Simulation summary

[r2SCAN+D3(BJ)-ATM] Sr₃Be₃SbAs₂H₃ in R3 (remark: doubtful: it includes the strain energy of another functional's geometry): E_mix (ref. SrBeAsH and SrBeSbH, both P3m1) = 8.596 meV atom⁻¹